## F_O in amorphous In-Ga oxide (In:Ga = 1:1), mean over sites
r2SCAN results
remark: a learned potential made the glass; not checked against measurements; some sites trap no further electrons; some of its traps are shallow in r2SCAN, and may ionise in a larger cell
(+1/−1) level's depth below the conduction band minimum: -0.94 eV